Simulation summary

crystal & system & functional & remark & result \\
\hline
gas-phase protolysis Rh(EtCp)(chd) + HCOOH → Rh(HCOO)(chd) + EtCpH & EtCpH: 1-ethylcyclopentadiene, chd: 1,3-cyclohexadiene & ωB97M-V//ωB97X-D3(BJ) & this method missed its lab check on transition metals' reaction enthalpies & heat of reaction ΔH at 298 K 95.0 kJ/mol; molar Gibbs energy change on reaction at 100 °C and a pressure of 1 bar 86.7 kJ/mol; molar Gibbs energy change on reaction at 200 °C and a pressure of 1 bar 84.5 kJ/mol; molar Gibbs energy change on reaction at 300 °C and a pressure of 1 bar 82.4 kJ/mol; molar Gibbs energy change on reaction at 400 °C and a pressure of 1 bar 80.3 kJ/mol \\
gas-phase reaction Ru(C2H5)Cp(CO)2 + Si(NH2)(OSiH3)3 → Ru(NH2)Cp(CO)2 + Si(OSiH3)3(CH2CH3) & second reactant: a molecular model of an amino group on oxide; surface modeled: silicon oxynitride & PBE0-D3(BJ)//ωB97X-D3(BJ) & not checked against measurements & heat of reaction ΔH at 298 K 88.8 kJ/mol \\
reaction of Sc(OH)$_{2}$Br with H$_{2}$O to form Sc(OH)$_{3}$ and HBr in the gas phase & - & PW6B95-D3(BJ)//ωB97X-D3(BJ) & the same calculation in ωB97M-V missed its lab check on transition metals' reaction enthalpies; a structure keeps a stray imaginary mode & heat of reaction ΔH at 298 K 52.5 kJ/mol \\
gas-phase abstraction Co(Me-amd)2 + OH → Co(CH3NC(CH2)NCH3)(Me-amd) + H2O & Me-amd: N,N'-dimethylacetamidinate & PW6B95-D3(BJ)//ωB97X-D3(BJ) & the same calculation in ωB97M-V missed its lab check on transition metals' reaction enthalpies; a ground state's spin is unsure & heat of reaction ΔH at 298 K -82.3 kJ/mol \\
insertion MoF$_{5}$(g) + SiF$_{2}$(g) → Mo(SiF$_{3}$)F$_{4}$(g) & - & PW6B95-D3(BJ)//ωB97X-D3(BJ) & the same calculation in ωB97M-V missed its lab check on transition metals' reaction enthalpies & heat of reaction ΔH at 298 K -189.5 kJ/mol \\
reaction of In(CH$_{3}$)I$_{2}$ with HI to form InI$_{3}$ and CH$_{4}$ in the gas phase & - & CCSD(T)//ωB97X-D3(BJ) & - & heat of reaction ΔH at 298 K -142.0 kJ/mol \\
gas-phase protolysis Ru(CH3)Cp(CO)2 + HCl → Ru(CH3)Cl(CO)2 + CpH & - & PW6B95-D3(BJ)//ωB97X-D3(BJ) & the same calculation in ωB97M-V missed its lab check on transition metals' reaction enthalpies & heat of reaction ΔH at 298 K 115.3 kJ/mol \\
gas-phase protolysis MoHCp2(OH) + H2O → MoCp2(OH)2 + H2 & - & ωB97M-V//ωB97X-D3(BJ) & this method missed its lab check on transition metals' reaction enthalpies & heat of reaction ΔH at 298 K 21.6 kJ/mol; molar Gibbs energy change on reaction at 100 °C and a pressure of 1 bar 32.8 kJ/mol; molar Gibbs energy change on reaction at 200 °C and a pressure of 1 bar 35.5 kJ/mol; molar Gibbs energy change on reaction at 300 °C and a pressure of 1 bar 37.9 kJ/mol; molar Gibbs energy change on reaction at 400 °C and a pressure of 1 bar 40.1 kJ/mol \\
gas-phase ligand exchange Ta((CH3)3CN)(N(CH3)2)3 + Al(CH3)2Cl → Ta((CH3)3CN)(N(CH3)2)2Cl + Al(N(CH3)2)(CH3)2 & - & ωB97M-V//ωB97X-D3(BJ) & not checked against measurements & heat of reaction ΔH at 298 K -17.5 kJ/mol; molar Gibbs energy change on reaction at 100 °C and a pressure of 1 bar -17.2 kJ/mol; molar Gibbs energy change on reaction at 200 °C and a pressure of 1 bar -17.3 kJ/mol; molar Gibbs energy change on reaction at 300 °C and a pressure of 1 bar -17.4 kJ/mol; molar Gibbs energy change on reaction at 400 °C and a pressure of 1 bar -17.5 kJ/mol \\
Mo(N(CH$_{3}$)$_{2}$)4 + CH$_{3}$ → Mo(CH$_{3}$NCH$_{2}$)(N(CH$_{3}$)$_{2}$)3 + CH$_{4}$ in the gas phase & - & PW6B95-D3(BJ)//ωB97X-D3(BJ) & the same calculation in ωB97M-V missed its lab check on transition metals' reaction enthalpies & heat of reaction ΔH at 298 K -151.6 kJ/mol \\
homogeneous gas reaction Si(OCH$_{3}$)$_{4}$ + NH$_{2}$ → Si(OCH$_{2}$)(OCH$_{3}$)$_{3}$ + NH$_{3}$ (abstraction route) & - & PBE0-D3(BJ)//ωB97X-D3(BJ) & - & heat of reaction ΔH at 298 K -44.5 kJ/mol \\
reaction of TaBr$_{2}$I$_{3}$ with HI to form TaBrI$_{4}$ and HBr in the gas phase & - & ωB97M-V//ωB97X-D3(BJ) & this method missed its lab check on transition metals' reaction enthalpies & heat of reaction ΔH at 298 K 17.2 kJ/mol; molar Gibbs energy change on reaction at 100 °C and a pressure of 1 bar 15.9 kJ/mol; molar Gibbs energy change on reaction at 200 °C and a pressure of 1 bar 15.7 kJ/mol; molar Gibbs energy change on reaction at 300 °C and a pressure of 1 bar 15.6 kJ/mol; molar Gibbs energy change on reaction at 400 °C and a pressure of 1 bar 15.4 kJ/mol \\
the gas-phase reaction CH2CNCCH → CHCNC + CH2 & - & PBE0-D3(BJ) & not checked against measurements & ΔH$_{rxn}$ at 298 K 415.5 kJ/mol; ΔS$_{reaction}$ (T = 298 K, P = 1 bar) 148 J/(mol K) \\
gas-phase silylation Rh(hfac)(CO)2 + SiHCl3 → Rh(SiCl3)(CO)2 + Hhfac & Hhfac: hexafluoroacetylacetone (enol), hfac: hexafluoroacetylacetonate & ωB97M-V//ωB97X-D3(BJ) & not checked against measurements; an atom bridges the metal and another atom in the product & heat of reaction ΔH at 298 K 91.4 kJ/mol; molar Gibbs energy change on reaction at 100 °C and a pressure of 1 bar 79.0 kJ/mol; molar Gibbs energy change on reaction at 200 °C and a pressure of 1 bar 75.9 kJ/mol; molar Gibbs energy change on reaction at 300 °C and a pressure of 1 bar 72.9 kJ/mol; molar Gibbs energy change on reaction at 400 °C and a pressure of 1 bar 69.9 kJ/mol \\
Sc(N(CH$_{3}$)$_{2}$)3 + CH$_{3}$ → Sc(CH$_{3}$NCH$_{2}$)(N(CH$_{3}$)$_{2}$)2 + CH$_{4}$ in the gas phase & - & PW6B95-D3(BJ)//ωB97X-D3(BJ) & the same calculation in ωB97M-V missed its lab check on transition metals' reaction enthalpies & heat of reaction ΔH at 298 K -108.0 kJ/mol \\
gas-phase silylation Sc(Me-amd)3 + SiH4 → Sc(Me-amd)2(SiH3) + HMe-amd & HMe-amd: N,N'-dimethylacetamidine, Me-amd: N,N'-dimethylacetamidinate & r²SCAN-D4//ωB97X-D3(BJ) & not checked against measurements & heat of reaction ΔH at 298 K 171.8 kJ/mol \\
WO2Cl2 + SiH2Cl2 → WH(O)2Cl + SiHCl3 (gas-phase ligand exchange) & - & PBE0-D3(BJ)//ωB97X-D3(BJ) & not checked against measurements & heat of reaction ΔH at 298 K 36.2 kJ/mol \\
gas-phase ligand-exchange reaction SiF$_{4}$ + BBr$_{3}$ → SiBrF$_{3}$ + BBr$_{2}$F & - & PW6B95-D3(BJ)//ωB97X-D3(BJ) & not checked against measurements & heat of reaction ΔH at 298 K -5.9 kJ/mol \\
gas-phase abstraction MoO2(acac)2 + OH → MoO2(CH3C(O)CHC(CH2)O)(acac) + H2O & acac: acetylacetonate & PBE0-D3(BJ)//ωB97X-D3(BJ) & the same calculation in ωB97M-V missed its lab check on transition metals' reaction enthalpies & heat of reaction ΔH at 298 K -104.4 kJ/mol \\
gas-phase oxidative-addition pathway from CuI + CH$_{3}$OH to CuH(CH$_{3}$O)I & - & PW6B95-D3(BJ)//ωB97X-D3(BJ) & the same calculation in ωB97M-V missed its lab check on transition metals' reaction enthalpies; a species has a lower, rearranged form; a species is a high-lying triplet, not what would really form & heat of reaction ΔH at 298 K 211.2 kJ/mol \\
gas-phase protolysis Ru(dmpd)2 + HI → Ru(dmpd)I + Hdmpd & Hdmpd: 2,4-dimethyl-1,3-pentadiene, dmpd: 2,4-dimethylpentadienyl & ωB97M-V//ωB97X-D3(BJ) & this method missed its lab check on transition metals' reaction enthalpies & heat of reaction ΔH at 298 K 58.4 kJ/mol; molar Gibbs energy change on reaction at 100 °C and a pressure of 1 bar 22.8 kJ/mol; molar Gibbs energy change on reaction at 200 °C and a pressure of 1 bar 14.2 kJ/mol; molar Gibbs energy change on reaction at 300 °C and a pressure of 1 bar 6.1 kJ/mol; molar Gibbs energy change on reaction at 400 °C and a pressure of 1 bar -1.7 kJ/mol \\
reaction of Ta(CH$_{3}$O)$_{2}$(OH)$_{3}$ with H$_{2}$O to form Ta(CH$_{3}$O)(OH)$_{4}$ and CH$_{3}$OH in the gas phase & - & PW6B95-D3(BJ)//ωB97X-D3(BJ) & the same calculation in ωB97M-V missed its lab check on transition metals' reaction enthalpies & heat of reaction ΔH at 298 K 15.7 kJ/mol \\
the gas-phase protolysis NiCl2 + H2O2 → Ni(OOH)Cl + HCl & - & PBE0-D3(BJ)//ωB97X-D3(BJ) & the same calculation in ωB97M-V missed its lab check on transition metals' reaction enthalpies & heat of reaction ΔH at 298 K 43.7 kJ/mol \\
gas-phase conversion of Zn(C$_{2}$H$_{5}$)$_{2}$ to Zn(SiCl$_{3}$)(C$_{2}$H$_{5}$) via silylation by Si$_{2}$Cl$_{6}$ with release of SiCl$_{3}$CH$_{2}$CH$_{3}$ & - & ωB97M-V//ωB97X-D3(BJ) & not checked against measurements & heat of reaction ΔH at 298 K -84.5 kJ/mol; molar Gibbs energy change on reaction at 100 °C and a pressure of 1 bar -90.3 kJ/mol; molar Gibbs energy change on reaction at 200 °C and a pressure of 1 bar -92.2 kJ/mol; molar Gibbs energy change on reaction at 300 °C and a pressure of 1 bar -94.0 kJ/mol; molar Gibbs energy change on reaction at 400 °C and a pressure of 1 bar -96.0 kJ/mol \\